Computed values

alpha-alumina (R-3c, #167), copper-for-aluminum substitution, charge 0, spin 1, about C3 symmetry, nucleus: Al with 6 O at 1.86 to 1.97 Å, 2.64 Å from the atom with the most spin by r²SCAN on HSE06 geometries → quadrupole coupling constant CQ(²⁷Al) 2.30 MHz, N↑ − N↓ in the atom's Voronoi cell -0.003 electrons